Computed values

Calculations on a neutral potassium vacancy in BiNaK₂ in #194 (supercell size: 32 atoms, reference: pure elements) with DFT (PBEsol) yield a defect formation enthalpy ΔH_f of 1.19 eV.
With BLYP, we obtain for an AlAu₄(101) slab in #87 (11.6 Å thick layer) (remark: doubtful: it includes the strain energy of another functional's geometry) a surface energy per unit area of 0.30 J/m^2.
Calculations on a Ca₂SrO₃(10-10) slab in #164 (6.0 Å thick layer) with TPSS yield an electron affinity of 1.11 eV.
With PBEsol+DMFT, we obtain for the (110) surface of FePt2Au in P4/mmm (3.9 Å film) a largest local d moment surviving at long times in the paramagnet of 3.023 μB and a maximum instantaneous local moment of a d shell of 3.148 μB.
With HSE06 hybrid DFT, we obtain for an Y₄Mg₅Ca(110) slab in #123 (10.7 Å thick layer) a DOS within ~0.2 eV of E_F of 0.846 states/eV per atom.
With DFT (PBEsol), we obtain for Sn substituting for Rh in PuRh3 in Pm-3m (1 in 24) a cell length a of 3.992 Å, a ⟨d_NN⟩ (dopant site, 12-fold coordination) of 2.866 Å and a relative change in volume per atom of 4.397 %.
Calculations on Y₃As₂PO₁₂ in #21 with DFT-LDA (remark: doubtful: it includes the strain energy of another functional's geometry) yield a formation enthalpy of -2.67 eV per atom.
Calculations on Zn₂CaCs₂SeS₃ in #8 with DFT (PBEsol) yield a static dielectric constant ε_0 of 10.2.